DFT results

At the r²SCAN+rVV10 level, In2GaI5 (space group Cm) shows a Vzz(In) of -8.64 ×10²¹ V/m², a quadrupole asymmetry parameter for indium of 0.50, a magnitude of the In quadrupole coupling constant of 161 MHz, a highest In NQR frequency of 26.3 MHz, a Vzz(Ga) of 1.58 ×10²¹ V/m² and a quadrupole asymmetry parameter for gallium of 0.59.
At the r²SCAN+U+rVV10 level, KFe2I8 (space group C2/m) shows a per-atom electron population of the occupied K(3p) states of 6.0, an occupied K 3p band center relative to the valence band maximum of -12.87 eV, a per-atom electron population of the occupied Fe(3d) states of 6.2, an occupied Fe 3d band center relative to the valence band maximum of -5.34 eV, a per-atom electron population of the occupied I(5p) states of 5.4 and an occupied I 5p band center relative to the valence band maximum of -1.41 eV.